Task: estimate the PBE+U result for strontium lead titanium oxide (SrPbTi₂O₆) [P4/mmm, #123].
Answer: calculated E_gap 2.5 eV
Experiment gives Pb0.5Sr0.5TiO3 (alloy) an optical gap of 3.55 eV (film).

Q: What does GGA-PBE give for YGa2AlN4 [Pm]?
A: The directional harmonic mean hole mass ⟨1/m_h*⟩⁻¹ is 1.732 m_e.